Calculated properties

compound	symmetry	functional	atomic volume [A^3/atom]
HfVMoGa4	I-4m2	PET-OMAD-S (machine-learned potential)	15.3
Ca4TeSF4	Cmmm	MACE-MPA-0 (machine-learned potential)	18.5